Hf4Zr2C5N (Cm, #8) was studied in vdW-DF-C09 (remark: doubtful: it includes the strain energy of another functional's geometry), where its energy of mixing ΔE_mix (reference states: Hf2ZrN3 and Hf2ZrC3, both in space group C2/m) equals -31.86 meV per atom.